Compound, Symmetry, System, Method, Remark, Result
hafnium(III) nitride, Fm-3m, "random distribution of B on the N sublattice, 6% of N sites, equivalent to 2.9 per 100 total lattice sites", GGA-PBEsol, -, "root-mean-square displacement of the atoms from their lattice sites 0.02 Å; largest principal strain against the perfect crystal at equal volume (in any cell, uncertain by up to 2 points) 0.2 %"
free-standing (0001) film of 8 cation layers cut from layered hexagonal (P63/mmc) GaN, -, "clean slab, indexed to a 3.3 × 3.3 × 4.7 Å bulk cell", PBEsol on r2SCAN+rVV10 geometries, not checked against measurements, surface energy (mean of both faces) 0.40 J/m2; energy relative to the bulk wurtzite (P63mc) phase 529.8 meV per cation; energy of the crystal that it was cut from relative to the bulk wurtzite (P63mc) phase 470.8 meV per cation; magnitude of the difference between its faces' vacuum levels 0.00 eV